DFT results

GGA-PBE predicts that CsLa<sub>2</sub>Bi (space group I4/mmm) (no spin) has an E<sub>form</sub> of -0.44 eV atom⁻¹.
r²SCAN gives LaCuS2 (space group P21/c) an E<sub>form</sub> of -1.70 eV atom⁻¹.